InGaZnO4 in a low-density amorphous state at 4.75 g/cm³, O atom (bonded to 2 Ga and 1 Zn; 3.45 Å from the defect) at interstitial H (charge +1; as a hydroxyl; nearest metals Ga at 2.5 Å, Ga at 2.5 Å, Zn at 2.6 Å, In at 2.9 Å and In at 3.2 Å)
functional: DFT (r2SCAN)
remark: not checked against measurements; a learned potential made the glass; the structure isn't a minimum in HSE06; without the cell's charged background, about 0.2 eV higher per unit of positive charge; with the core hole its sign may differ
initial-state O 1s core-level binding energy shift relative to the O average in the defect-free film: 0.30 eV
O 1s BE shift (initial state only, same atom, defective minus pristine): 0.15 eV